First-principles data

Formula; Space group; System; Method; Result
cubic BAs; F-43m; +3% uniaxial strain along [001], other dimensions held; GFN1-xTB (tight binding); lowest optical phonon at the zone centre (negative if imaginary) 674.4 cm⁻¹
In3GaSbAs3; Amm2; -; r2SCAN meta-GGA; lowest optical phonon at the zone centre (negative if imaginary) 43.49 cm⁻¹
CaSrBa2O4; #10; -; r2SCAN meta-GGA; lowest optical phonon at the zone centre (negative if imaginary) 63.16 cm⁻¹
CsSr2O6I; R-3; -; PBEsol+D3(BJ); "lowest optical phonon at the zone centre (negative if imaginary) 57.43 cm⁻¹; mean electronic relative permittivity 3.395; long-wavelength refractive index (mean over directions) 1.843; birefringence (extraordinary less ordinary index) 0.011"
Rb2K2OBr2; I4/mmm; -; DFT (PBEsol); lowest optical phonon at the zone centre (negative if imaginary) 42.12 cm⁻¹
In2Mg2Ba; #139; keeping the BaMg2Au2 lattice; PET-MAD-S 1.6 (machine-learned potential); lowest optical phonon at the zone centre (negative if imaginary) 87.03 cm⁻¹
MoCo; P4/mmm; +1% biaxial strain in the (001) plane; DFT (PBEsol); lowest optical phonon at the zone centre (negative if imaginary) 178.4 cm⁻¹
CrTa5; #12; +1% [001] uniaxial strain; DFT (PBEsol); lowest optical phonon at the zone centre (negative if imaginary) 101.6 cm⁻¹
MgPbC2O6; #148; keeping the BaMgC2O6 lattice; r2SCAN meta-GGA; lowest optical phonon at the zone centre (negative if imaginary) 74.70 cm⁻¹
Ni3Hf5; #123; -; HSE06 hybrid DFT; lowest optical phonon at the zone centre (negative if imaginary) 28.58 cm⁻¹
orthorhombic HgO; -; (001) in-plane biaxial strain of +2%; HSE06+D3; lowest optical phonon at the zone centre (negative if imaginary) 35.73 cm⁻¹
SnInAu; #46; -; r2SCAN meta-GGA; lowest optical phonon at the zone centre (negative if imaginary) 13.70 cm⁻¹
In3Al2P2As3; R3m; -1% biaxial strain in the (0001) plane; DFT (PBEsol); lowest optical phonon at the zone centre (negative if imaginary) 33.90 cm⁻¹
Sn4SrBaAs4; #10; keeping the BaSrGe4As4 lattice; r²SCAN+rVV10; lowest optical phonon at the zone centre (negative if imaginary) 67.50 cm⁻¹
BaFr2Cl4; #139; keeping the Fr2PbCl4 lattice; HISS; lowest optical phonon at the zone centre (negative if imaginary) -42.58 cm⁻¹
La2AlSi2; Immm; -; DFT (PBEsol); lowest optical phonon at the zone centre (negative if imaginary) 93.27 cm⁻¹